crystal & symmetry & functional & remark & ΔH$_f$ [eV/atom] & measured \\
\hline
KSe$_8$ & I$\bar{4}$m2 & MS-B86bl & doubtful: it relaxed to a cell whose proportions differ from the given one's by over 8% & -0.08 & - \\
CdPb$_3$S$_3$Se & R3m & LDA & - & -0.57 & - \\
RbScC$_2$S$_6$ & R$\bar{3}$ & MACE-MPA-0 (machine-learned potential) & doubtful: it relaxed to a cell whose proportions differ from the given one's by over 8% & -0.44 & - \\
BaCu$_2$GaGe & I$\bar{4}$m2 & PET-MAD-S 1.6 (machine-learned potential) & - & -0.25 & - \\
indium(III) oxide & P6$_3$/mmc & HSE06 & - & -1.54 & In2O3 (Ia-3): formation enthalpy -930.9 kJ/mol (298 K) \\
ordered Ga$_{0.5}$Al$_{0.5}$P & Pmn2$_1$ & r2SCAN & - & -0.63 & - \\
Mg$_2$ZrRh$_4$Ge & P4/mmm & LDA & - & -0.74 & - \\
ZrMo$_2$Si$_6$ & C222 & r2SCAN & - & -0.42 & - \\